| formula | theory | total spin magnetisation (μ₀M_spin) [T] | observed |
|---|---|---|---|
| garnet-type Cr$_2$Mn$_3$Ge$_3$O$_{12}$ | r2SCAN + spin-orbit coupling | 1.12 | saturation moment per atom = 0.51 μB (garnet, extrapolated to 0 K; not saturated at 60 kOe) |